Computed values

Formula & Symmetry & Case & Method & Remark & Formation energy [eV/atom] \\
\hline
intermetallic SrAg$_{2}$Sn$_{2}$ & Pmmn & - & PBEsol & - & -0.39 \\
YSe (yttrium selenide) & F$\bar{4}$3m & - & SevenNet-l3i5 (machine-learned potential) & - & -1.26 \\
Hf$_{2}$ZnO (hafnium zinc oxide) & Cmcm & - & PBEsol & - & -1.31 \\
intermetallic Sc$_{3}$Ag$_{2}$In & P4/mmm & - & HSE06 & doubtful: it includes the strain energy of another functional's geometry & -0.37 \\
AlGaS$_{2}$Se & Cmc2$_{1}$ & - & MACE-MPA-0+D3(BJ) (machine-learned potential) & - & -0.90 \\
intermetallic AuZn$_{5}$Ga$_{4}$ & R$\bar{3}$m & - & r²SCAN & - & 0.04 \\
SnW3Se8 & Imm2 & - & WC & doubtful: it includes the strain energy of another functional's geometry & -0.29 \\
Ba$_{2}$Pd$_{3}$As$_{3}$ (barium palladium arsenide) & Immm & - & PBEsol & - & -0.86 \\
intermetallic CoPtCu$_{2}$Al$_{4}$ & P4mm & - & MS0 & doubtful: it includes the strain energy of another functional's geometry & -0.59 \\
RuInO$_{4}$ (ruthenium indium oxide) & P2$_{1}$/c & - & PBEsol & doubtful & -1.24 \\
NaZn$_{2}$AlSe$_{4}$ (sodium zinc aluminum selenide) & Ama2 & - & N12 & - & -0.67 \\
InGa2Sc3N6 & Amm2 & - & WC & doubtful: it includes the strain energy of another functional's geometry & -1.20 \\
HfNb$_{3}$Si$_{2}$Ge$_{2}$ & Pm & - & LAK & doubtful: it includes the strain energy of another functional's geometry & -0.49 \\
LiAg$_{2}$Cl$_{3}$ (lithium silver chloride) & Cmcm & - & MACE-MPA-0+D3(BJ) (machine-learned potential) & - & -1.04 \\
CeCu2BiO2Se2 & P4mm & - & MACE-MPA-0 (machine-learned potential) & - & -1.37 \\
Hf4CN3 & Cmmm & - & MS0 & - & -1.62 \\
CaNiSi2 & R-3m & - & r²SCAN & - & -0.60 \\
NbPt2Co & P4/mmm & - & LDA & - & -0.52 \\
Ba2SnTiO6 & P4/mmm & started as Pmm2 & MACE-MPA-0 (machine-learned potential) & - & -2.77 \\
LaMnTiPb2 & I-4m2 & - & LDA & not the ground state; doubtful & -0.04 \\
LaMn2GeSi & I4mm & - & WC & doubtful: it includes the strain energy of another functional's geometry & -0.52 \\
HfTi$_{2}$C (hafnium titanium carbide) & Cmmm & - & PBEsol & - & -0.47 \\
intermetallic TaRh$_{2}$Al & P4/mmm & - & HSE06 & - & -1.02 \\
Hf$_{2}$FeN (hafnium iron nitride) & R3m & - & TM & doubtful: it includes the strain energy of another functional's geometry & -0.79 \\
intermetallic NbCoPb & P$\bar{6}$2m & - & PBEsol & - & 0.27 \\
Ti$_{2}$Zr$_{2}$CN$_{3}$ & R$\bar{3}$m & - & PET-MAD-S 1.6 (machine-learned potential) & - & -1.73 \\
Au$_{2}$AlGaS$_{4}$ (gold aluminum gallium sulfide) & I222 & - & r2SCAN+D3(BJ) & - & -0.73 \\
BaSrAl$_{4}$Te$_{4}$Se$_{4}$ & C222 & - & r²SCAN & - & -1.25 \\
intermetallic FeRu$_{3}$ & I4/mmm & - & TM & not the ground state & 0.16 \\
NaMg4PAs2 & P4/mmm & - & HSE06 & - & -0.66 \\
NbNiGe (niobium nickel germanide) & P4/nmm & - & MACE-MPA-0 (machine-learned potential) & - & -0.48 \\
La$_{3}$RhSe$_{2}$ (lanthanum rhodium selenide) & I4/mmm & - & TM & - & -1.51 \\